Calculated properties

- amorphous phase of In-Ga-Zn-O with 1:3:6 cation stoichiometry, Zn atom (bonded to 4 O; 3.98 Å from the defect) at interstitial H (charge +1; as a hydroxyl; nearest metals Ga at 2.4 Å, Ga at 2.5 Å, Zn at 2.6 Å, Zn at 2.7 Å and Ga at 2.9 Å): DFT (r2SCAN) (remark: such values missed their lab check; a learned potential made the glass) quadrupole coupling C_Q of ⁶⁷Zn 27.3 MHz, field-gradient asymmetry η 0.26
- amorphous gallium-zinc oxide (1:5 Ga:Zn), Zn atom (bonded to 4 O; 3.90 Å from the defect) at an O vacancy with one H 2.4 Å away (charge -1; as H on metal; the missing O was bonded to 4 Zn; the metals nearest to the vacant site are Zn at 1.6 Å, Zn at 1.6 Å, Zn at 1.8 Å, Zn at 2.3 Å and Zn at 3.2 Å): LAK on r2SCAN geometries (remark: such values missed their lab check; a learned potential made the glass; the structure isn't a minimum in HSE06; it may ionize in a larger cell; metals trap two of the electrons, and in HSE06 such forms are almost never as stable as charge +1) quadrupole coupling C_Q of ⁶⁷Zn -14.4 MHz
- amorphous gallium-zinc oxide (1:2 Ga:Zn), Zn atom (bonded to 4 O; 3.01 Å from the defect) at an O vacancy holding one H (charge -1; as H on metal; the missing O was bonded to 1 Ga and 3 Zn; nearest metals Zn at 1.7 Å, Ga at 1.9 Å, Zn at 1.9 Å, Zn at 2.0 Å and Zn at 3.5 Å): HSE06 on r2SCAN geometries (remark: such values missed their lab check; a learned potential made the glass; it may ionize in a larger cell; metals trap two of the electrons, and in HSE06 such forms are almost never as stable as charge +1) quadrupole coupling C_Q of ⁶⁷Zn 14.7 MHz
- amorphous indium-zinc oxide (1:5 In:Zn), Zn atom (bonded to 4 O; 3.82 Å from the defect) at an O vacancy (charge 0; the missing O was bonded to 4 Zn; nearest metals Zn at 1.7 Å, Zn at 1.8 Å, Zn at 1.9 Å, Zn at 2.1 Å and Zn at 3.2 Å): LAK on r2SCAN geometries (remark: such values missed their lab check; a learned potential made the glass; it may ionize in a larger cell) quadrupole coupling C_Q of ⁶⁷Zn 25.8 MHz
- amorphous indium-zinc oxide (1:2 In:Zn), Zn atom (bonded to 4 O at 1.93 to 2.01 Å), quenched sample no. 3, free of defects: r2SCAN with semicore states (remark: such values missed their lab check; a learned potential made the glass) quadrupole coupling C_Q of ⁶⁷Zn -15.2 MHz
- amorphous indium-zinc oxide (1:1 In:Zn), Zn atom (neighbours O at 1.92, 1.94 and 1.95 Å; H at 1.65 Å; nearest metal In at 2.90 Å; 1.65 Å from the defect) at an O vacancy holding one H (charge +1; as H on metal; the missing O was bonded to 3 In and 1 Zn; nearest metals Zn at 1.8 Å, In at 2.2 Å, In at 2.3 Å, In at 2.8 Å and In at 2.9 Å): LAK on r2SCAN geometries (remark: such values missed their lab check; a learned potential made the glass) quadrupole coupling C_Q of ⁶⁷Zn -12.3 MHz, field-gradient asymmetry η 0.45
- amorphous phase of In-Ga-Zn-O with 5:1:6 cation stoichiometry, Zn atom (bonded to 5 O; 3.20 Å from the defect) at an O vacancy with one H 2.7 Å away (charge -1; as H on metal; the missing O was bonded to 2 In and 2 Zn; the metals nearest to the vacant site are In at 1.7 Å, Zn at 1.9 Å, In at 2.0 Å, Zn at 2.7 Å and Ga at 3.6 Å): LAK on r2SCAN geometries (remark: such values missed their lab check; a learned potential made the glass; it may ionize in a larger cell; metals trap two of the electrons, and in HSE06 such forms are almost never as stable as charge +1) quadrupole coupling C_Q of ⁶⁷Zn 15.1 MHz
- amorphous indium-zinc oxide (2:1 In:Zn), Zn atom (bonded to 5 O; 3.69 Å from the defect) at interstitial H (charge -1; as H on metal; nearest metals Zn at 1.7 Å, In at 2.1 Å, In at 2.2 Å, In at 3.0 Å and In at 3.0 Å): LAK on r2SCAN geometries (remark: such values missed their lab check; a learned potential made the glass; usually not the lowest form at this charge) quadrupole coupling C_Q of ⁶⁷Zn 14.4 MHz
- amorphous phase of In-Ga-Zn-O with 2:1:2 cation stoichiometry, Zn atom (bonded to 4 O; 3.93 Å from the defect) at interstitial H (charge -1; as a hydroxyl; nearest metals In at 2.7 Å, Zn at 2.7 Å, Zn at 2.7 Å, Ga at 2.9 Å and Zn at 3.0 Å): DFT (r2SCAN) (remark: such values missed their lab check; a learned potential made the glass; metals trap two of the electrons, and in HSE06 such forms are almost never as stable as charge +1; includes a lasting rearrangement of the glass) quadrupole coupling C_Q of ⁶⁷Zn -25.9 MHz, field-gradient asymmetry η 0.54
- amorphous phase of In-Ga-Zn-O with 1:1:2 cation stoichiometry, Zn atom (bonded to 4 O; 2.55 Å from the defect) at interstitial H (charge -1; as a hydroxyl; nearest metals Zn at 2.5 Å, Zn at 2.6 Å, Ga at 2.7 Å, In at 2.9 Å and Zn at 3.0 Å): LAK on r2SCAN geometries (remark: such values missed their lab check; a learned potential made the glass; metals trap two of the electrons, and in HSE06 such forms are almost never as stable as charge +1; includes a lasting rearrangement of the glass) quadrupole coupling C_Q of ⁶⁷Zn 19.0 MHz
- amorphous indium-zinc oxide (1:3 In:Zn), Zn atom (neighbours O at 1.87, 1.89 and 1.90 Å; nearest metal Zn at 2.72 Å; 3.52 Å from the defect) at interstitial H (charge +1; as a hydroxyl; nearest metals Zn at 2.3 Å, Zn at 2.5 Å, In at 2.6 Å, In at 2.9 Å and Zn at 2.9 Å): LAK on r2SCAN geometries (remark: such values missed their lab check; a learned potential made the glass; includes a lasting rearrangement of the glass) quadrupole coupling C_Q of ⁶⁷Zn 55.7 MHz, field-gradient asymmetry η 0.21
- amorphous phase of In-Ga-Zn-O with 5:1:3 cation stoichiometry, Zn atom (bonded to 4 O at 1.94 to 2.08 Å), quenched sample no. 5, free of defects: r2SCAN with semicore states (remark: such values missed their lab check; a learned potential made the glass) quadrupole coupling C_Q of ⁶⁷Zn 42.9 MHz
- amorphous Ga-Zn oxide (Ga:Zn = 2:1), Zn atom (bonded to 4 O; 3.44 Å from the defect) at interstitial H (charge -1; as H on metal; nearest metals Ga at 1.7 Å, Zn at 1.8 Å, Ga at 2.2 Å, Zn at 3.0 Å and Ga at 3.1 Å): HSE06 on r2SCAN geometries (remark: such values missed their lab check; a learned potential made the glass; usually not the lowest form at this charge) quadrupole coupling C_Q of ⁶⁷Zn 27.8 MHz
- amorphous phase of In-Ga-Zn-O with 1:1:4 cation stoichiometry, Zn atom (bonded to 4 O at 1.93 to 2.13 Å), quenched sample no. 6, free of defects: r2SCAN with semicore states (remark: such values missed their lab check; a learned potential made the glass) quadrupole coupling C_Q of ⁶⁷Zn 30.4 MHz
- amorphous Ga-Zn oxide (Ga:Zn = 1:1), Zn atom (bonded to 4 O at 1.94 to 2.05 Å), defect-free, quenched sample 7: LAK on r2SCAN geometries (remark: such values missed their lab check; a learned potential made the glass) quadrupole coupling C_Q of ⁶⁷Zn 23.2 MHz
- amorphous phase of In-Ga-Zn-O with 2:3:1 cation stoichiometry, Zn atom (bonded to 4 O; to 3 O without the defect; 2.38 Å from the defect) at interstitial H (charge -1; as a hydroxyl; nearest metals Zn at 2.4 Å, Zn at 2.5 Å, In at 2.6 Å, Ga at 2.9 Å and Ga at 3.3 Å): LAK on r2SCAN geometries (remark: such values missed their lab check; a learned potential made the glass; metals trap two of the electrons, and in HSE06 such forms are almost never as stable as charge +1; includes a lasting rearrangement of the glass) quadrupole coupling C_Q of ⁶⁷Zn 29.0 MHz
- amorphous phase of In-Ga-Zn-O with 2:1:3 cation stoichiometry, Zn atom (bonded to 4 O; 2.48 Å from the defect) at interstitial H (charge -1; as H on metal; nearest metals Zn at 1.6 Å, Zn at 1.7 Å, Ga at 2.5 Å, Zn at 2.5 Å and Ga at 3.0 Å): DFT (r2SCAN) (remark: such values missed their lab check; a learned potential made the glass; usually not the lowest form at this charge) quadrupole coupling C_Q of ⁶⁷Zn 27.0 MHz, field-gradient asymmetry η 0.34
- amorphous indium-zinc oxide (5:1 In:Zn), Zn atom (bonded to 4 O and 1 H; to 4 O without the defect; 2.16 Å from the defect) at an O vacancy holding two H (charge 0; as two H on metals; the missing O was bonded to 3 In; nearest metals In at 2.0 Å, In at 2.1 Å, In at 2.2 Å, In at 3.3 Å and Zn at 3.3 Å): LAK on r2SCAN geometries (remark: such values missed their lab check; a learned potential made the glass) quadrupole coupling C_Q of ⁶⁷Zn 25.2 MHz